Calculated properties

G₀W₀@r2SCAN predicts that InNaCs2Br6 (space group Fm-3m) has a theoretical minimum direct gap minus fundamental gap from G0W0, excluding exciton binding of 0.00 eV.